Simulation summary

We ran LAK on r2SCAN geometries on an O atom (bonded to 1 In and 2 Ga; 3.07 Å from the defect) (the higher in coupling of 2 such) at interstitial H (charge -1; as H on metal; nearest metals Ga at 1.5 Å, In at 2.3 Å, Ga at 3.2 Å, In at 3.3 Å and Ga at 3.3 Å) in In-Ga-O in the amorphous phase (In:Ga at. ratio 1:1) (remark: such values missed their lab check; a learned potential made the glass; usually not the lowest form at this charge) and found that its C_Q(¹⁷O) is 4.78 MHz. We ran PBEsol on HSE06 geometries on an Os substitutional on Hf (Os_Hf) in monoclinic HfO2 (charge +3, spin 1/2, about C1 symmetry, nucleus: O with 1 Os at 1.83 Å and 2 Hf at 2.27 to 2.28 Å, 1.83 Å from the atom with the most spin) and found that its isotropic ¹⁷O HFCC is -0.04 MHz, its electron–nuclear dipolar coupling constant T for ¹⁷O (A∥ = A_iso + 2T) is -11.0 MHz, its e²qQ/h for ¹⁷O is 5.42 MHz and its N↑ − N↓ in the atom's Voronoi cell is 0.055 electrons. We ran LAK on r2SCAN geometries on a Ga atom (bonded to 4 O; 3.91 Å from the defect) at an O vacancy (charge 0; the missing O was bonded to 2 Ga and 1 Zn; nearest metals Ga at 1.7 Å, Zn at 1.7 Å, Ga at 2.4 Å, Ga at 3.2 Å and Ga at 3.5 Å) in Ga-Zn-O in the amorphous phase (Ga:Zn at. ratio 2:1) (remark: such values missed their lab check; a learned potential made the glass) and found that its nuclear quadrupole coupling constant C_Q of ⁷¹Ga is 24.1 MHz. When the band of the O-H stretch of hydrogen-bonded OH bonded to two Zn (one mode per cell) at the reacting site after the step O-H* + Si(OEt)4 → O-Si(OEt)3* + EtOH on a-InGaZnO4 with 6.9 surface OH sites per nm² (slab model with a cell area of 1.2 nm²) is calculated with rev-vdW-DF2 (remark: such values missed their lab check in r2SCAN+rVV10; one small patch, and a learned potential made the glass; the product may have lower forms), the harmonic frequency is 3411 cm^-1. When the aqueous protolysis reaction [Rh(NH3)(H2O)5]³⁺ ⇄ [Rh(NH3)(OH)(H2O)4]²⁺ + H⁺ is calculated with r2SCAN-D4/SMD//B3LYP-D4 with no outer waters and a literature proton hydration energy (remark: the same calculation in ωB97M-V/SMD missed its lab check; the method's mean absolute error on like measurements is 4.0 log units), the pKa (25 °C) is -4.3. When a missing Ge atom (V_Ge) in α-quartz GeO2 (P3_121, #152) (N↑ − N↓ equivalent to 0 μB at q = -2 and 1 μB at q = -3, higher-lying local minimum at q = -2) is calculated with DD-r2SCAN (remark: a lower electronic state was found; one charge is never the lowest (negative U); an unsure charge correction; one vibration describes it poorly; from an extrapolated curve; such values missed their lab check), the Huang–Rhys factor in charge state -3, starting from the geometry of charge state -2 is 54. When a Zn atom (bonded to 4 O at 1.90 to 2.02 Å) (the higher in coupling of 2 such) in In-Zn-O in the amorphous phase (In:Zn at. ratio 2:1) (melt-quench model no. 8, without defects) is calculated with LAK on r2SCAN geometries (remark: such values missed their lab check; a learned potential made the glass), the C_Q(⁶⁷Zn) is 21.3 MHz. We ran HISS on interstitial oxygen near the interface of amorphous Al2O3 on (-201) β-Ga2O3 (0.7 Å into the β-Ga2O3 from interface 1, bonded to 1 Al + 1 Ga + 1 O at charge +1, bonded to 3 Al at charge -2, Fermi level at the VBM of β-Ga2O3, against O2 molecules) (remark: one site in one model; the defect moves or rebonds away from this site; its depth differs with its charge; not checked against measurements) and found that its E_form(q = -1) is 5.83 eV and its E_form(q = -2) is 9.31 eV. We ran harmonic transition-state theory on RPBE//rev-vdW-DF2 on the H-transfer step from adsorbed CH3 to the Ir(100) surface, CH3* → CH2* + H* and found that its base-10 logarithm of the forward reaction rate constant in s⁻¹ at 200 °C is 12.0, its base-10 logarithm of the forward reaction rate constant in s⁻¹ at 300 °C is 12.2, its base-10 logarithm of the forward reaction rate constant in s⁻¹ at 400 °C is 12.3 and its lg(k_rev/s⁻¹) at 300 °C, site-normalised, unit coverages is 8.5. We ran HSE06 + a hydrogenic model with r2SCAN's band mass on As in an interstitial position (As_i) in inverse spinel Zn2SnO4 (P4_122, #91) (remark: a lower state may be missing; the host's gap may be too narrow; this method missed its lab check) and found that its ε(0/+) − Ev is 3.28 eV and its Ec − ε(0/+) is 0.03 eV. When a Ge substitutional on Al (Ge_Al) in ordered Ga0.5Al0.5Sb (P-4m2, #115) (ordered alloy, at the chemical-potential limit that minimizes the defect formation energy, μ_Ge = 0 eV and μ_Al = -0.48 eV referenced to the elements) is calculated with r2SCAN+rVV10 with HSE06 band edges (remark: not checked against measurements), the defect formation energy ΔHD,q (q = +1, EF = EV) is -0.06 eV, the defect formation energy ΔHD,q (q = -1, EF = EV) is 2.41 eV and the defect formation energy E^f for a mid-gap Fermi level is 0.48 eV. When polar orthorhombic (Pca21) HfO2 with Ca on 3.12% of the cation sites, compensating vacancies on 1.56% of the O sites and uncompensated vacancies on 3.12% of the O sites (stress-free, one quasi-random Hf31CaO61 cell) is calculated with r2SCAN+rVV10 (remark: not checked against measurements), the a-axis length is 5.235 Å, the b-axis length is 5.015 Å and the unit-cell parameter c is 5.049 Å.